First-principles data

SnSiGe$_{2}$ [Pmc2$_{1}$], (010) surface plane, 14.2 Å film, hydrogen-capped / PBEsol / E$_{vac}$ − E$_{CBM}$: 3.91 eV
Sn$_{4}$MoS$_{10}$ [C2/m] / LDA / computed band gap: 0.00 eV
BiScSb$_{2}$Te$_{6}$ [Cm], neutral antimony vacancy (site 2 of 2), 30-atom cell, from the pure elements / rVV10 / defect formation enthalpy ΔH$_{f}$: 1.86 eV
Sc2Pd2Sn [P4/mbm] / PBEsol / atomic volume: 18.5 Å³ per atom
Bi$_{2}$Ba$_{5}$O$_{2}$ [P4/mmm], selenium substitutional on bismuth (12-fold site), 1 in 8 / DD-r²SCANH (remark: doubtful) / net spin magnetic moment per cell: 1 μ_B
AuAgS$_{2}$ [P-1] / optB86b-vdW / computed gap between the highest occupied and lowest unoccupied levels: 0.000 eV
MgBa$_{2}$H$_{6}$ [P-3m1] / TASK / absorption edge at α = 10 μm⁻¹: 5.223 eV / reflectivity at 589 nm: 10.06 % / refractive index at 589 nm: 1.929 / optical constant k at λ = 589 nm: 0.000 / refractive index at 193 nm: 2.309 / optical constant k at λ = 193 nm: 1.039
BaLaBi [I4/mmm] / MS-PBEl / DOS near E$_{F}$ (about ±0.2 eV): 1.114 states/eV per atom